Computed values

(2×2)-O/Ru(0001), 0.25 ML in hcp hollow sites, band of the Ru-O stretch of O bonded to Hf and three Ru (3 modes per cell) at the reacting site after the step Hf(NMe2)4 → Hf(NMe2)3* + NMe2*, supercell cross-section 1.0 nm²; GGA-PBEsol (remark: such values missed their lab check in r2SCAN+rVV10; the product may have lower forms); mean harmonic wavenumber weighted by IR intensity: 483 cm⁻¹
bixbyite In2O3 in Ia-3, C on O's site next to Ti on In's site, in its lowest form at each charge; HSE (remark: not checked against measurements); (+1/+2) charge transition level above the VBM: 2.39 eV; pressure coefficient of the (+2/+1) transition level relative to the valence band maximum: -20 meV/GPa; linear pressure coefficient of E_CBM − ε(+2/+1): 57 meV/GPa
HfS2 (P-3m1) with Nb on 2.08% of the Hf sites (3.1×10²⁰ cm⁻³), bulk layered crystal, periodic array of neutral dopants, at the undoped r2SCAN+rVV10 lattice, site symmetry 2/m, no spin-orbit coupling; LAK on r2SCAN+rVV10 geometries (remark: not checked against measurements; another form is close in energy, and other methods may prefer it); computed mean energy of the lowest majority-spin impurity band in the gap above the valence band edge: 0.76 eV; computed bottom of the lowest in-gap impurity band (majority spin) above the VBM: 0.68 eV; computed lowest spin-majority gap impurity band, upper edge above the VBM: 0.80 eV; electron occupancy of the lowest spin-up (majority) impurity band in the gap: 100 %; share on Nb of the lowest majority-spin impurity band in the gap: 62 %; share on Nb's neighbours of the lowest majority-spin impurity band in the gap: 18 %
O_i near the a-Al2O3/a-In3GaZn2O8 interface, interface 1, depth 5.6 Å into a-Al2O3, CN(Al) = 1 and CN(O) = 1 for charge 0, CN(Al) = 3 for charge -2; HSE (remark: one site in one model); net spin moment of the cell at charge 0: 0.00 μB; shortest bond length of the O atom, to O, charge state 0: 1.452 angstrom; IAO charge of the O atom, charge state 0: -0.46 e
Cu in Fm-3m, no. 225, ordered substitutional alloy with Zn occupying 1/16 of the Cu sites, neutral Cu15Zn cell of space group Im-3m, uniaxial tension along [110], other stress components relaxed; r²SCAN; [001] lateral strain at a longitudinal tensile strain of 8.8%: -8.6 %; [001] lateral strain at a longitudinal tensile strain of 10%: -10.3 %
hydroxylated α-Al2O3(1-102), with 4.1 terminal OH and 4.1 bridging OH per nm², loss peak (mostly the O-H stretch of hydrogen-bonded OH bonded to three Al) in the infrared difference spectrum (after less before, reacting groups only, field normal to the surface, 20 cm-1 line width) of the step O-H* + SiMe3(NMe2) → O-SiMe3* + HNMe2, 1.2 nm² cell; r2SCAN+rVV10 (remark: such values missed their lab check in r2SCAN+rVV10; the product may have lower forms); harmonic frequency: 2858 cm⁻¹
amorphous 3:2:1 indium-gallium-zinc oxide, H atom (of a hydroxyl; nearest O at 0.969 and 2.27 Å; its O has Ga at 1.88 Å (which has 4 O), Zn at 2.07 Å (5 O)) at interstitial H (charge +1; as a hydroxyl; nearest metals Ga at 2.4 Å, Zn at 2.5 Å, Ga at 2.8 Å, Zn at 2.9 Å and Ga at 3.1 Å); HSE06 on r2SCAN geometries (remark: such values missed their lab check, which had only other elements; a learned potential made the glass); quadrupolar coupling C_Q(²H): 0.291 MHz; EFG asymmetry parameter η: 0.05
P-site-doped InP (F-43m) with 3.1×10²⁰ As atoms per cm³ (1.56% of that sublattice), periodic impurity array (q = 0), undoped r2SCAN+rVV10 latt. params., w/o SOC; r²SCAN (remark: not checked against measurements); computed band gap E_g of the undoped host: 1.076 eV; computed HOMO–LUMO gap of the doped supercell over the sampled k-points: 1.069 eV